Within r²SCAN, a vacancy of O next to interstitial H in cubic Y2O3 in Ia-3 (charge +1) (remark: such values missed their lab check; the H fills the vacancy) is found to have an initial-state O 1s core-level shift ΔEB with respect to the perfect crystal for the atom at 2.8 Å from the defect centre of 0.41 eV, an initial-state chemical shift of the O 1s binding energy with respect to the defect-free host, averaged over 3 atoms located 2.9 Å from the center of the defect of 0.39 eV, an initial-state O 1s core-level shift ΔEB with respect to the perfect crystal for the atom at 3.1 Å from the defect centre of 0.38 eV, an initial-state O 1s core-level shift ΔEB with respect to the perfect crystal for the atom at 3.4 Å from the defect centre of 0.29 eV, an initial-state chemical shift of the O 1s binding energy with respect to the defect-free host, averaged over 3 atoms located 3.5 Å from the center of the defect of 0.30 eV and an initial-state chemical shift of the O 1s binding energy with respect to the defect-free host, averaged over 2 atoms located 3.7 Å from the center of the defect of 0.28 eV. Cl on O's site next to a vacancy of Zr in monoclinic ZrO2 in P21/c (charge -1, on the O site with 3 Zr at 2.05 to 2.16 Å) was studied in r²SCAN (remark: such values missed their lab check), where its initial-state O 1s core-level shift ΔEB with respect to the perfect crystal for the atom at 4.0 Å from the defect centre equals -0.07 eV and its initial-state O 1s core-level shift ΔEB with respect to the perfect crystal for the atom at 4.9 Å from the defect centre equals -0.42 eV. Within r²SCAN, the complex formed by an yttrium atom occupying a hafnium lattice site and a nitrogen atom occupying an oxygen lattice site in hafnium zirconate (HfZrO4) in Pc, #7 (polar o-phase, (001) planes stacked Hf/Zr/Hf/Zr, q = +2, O site with 2 × d(Zr–O) of 2.04–2.16 Å and 1 × d(Hf–O) of 2.13 Å) (remark: such values missed their lab check) is found to have an initial-state O 1s core-level binding energy shift relative to the pristine crystal for an atom 3.8 Å from the defect center (higher value of 2 inequivalent site types at that distance) of 0.51 eV, an initial-state O 1s core-level shift ΔEB with respect to the perfect crystal for the atom at 4.0 Å from the defect centre of 0.21 eV, an initial-state O 1s core-level shift ΔEB with respect to the perfect crystal for the atom at 4.4 Å from the defect centre of 0.55 eV and an initial-state O 1s core-level shift ΔEB with respect to the perfect crystal for the atom at 4.6 Å from the defect centre of 0.57 eV. The complex formed by interstitial oxygen and a hafnium atom occupying an aluminum lattice site in sapphire (aluminum(III) oxide) (charge state -1) was studied in r²SCAN (remark: such values missed their lab check), where its initial-state O 1s core-level shift ΔEB with respect to the perfect crystal for the atom at 4.6 Å from the defect centre equals -0.73 eV. S on O's site next to S on O's site in monoclinic HfO2 in P21/c (charge 0, on the O site with 3 Hf at 2.04 to 2.14 Å) was studied in r²SCAN (remark: such values missed their lab check), where its initial-state O 1s core-level binding energy shift relative to the pristine crystal for an atom 3.8 Å from the defect center (higher value of 2 inequivalent site types at that distance) equals -0.01 eV, its initial-state O 1s core-level shift ΔEB with respect to the perfect crystal for the atom at 4.0 Å from the defect centre equals -0.07 eV, its initial-state O 1s core-level shift ΔEB with respect to the perfect crystal for the atom at 4.1 Å from the defect centre equals -0.17 eV and its initial-state O 1s core-level shift ΔEB with respect to the perfect crystal for the atom at 5.8 Å from the defect centre equals 0.25 eV.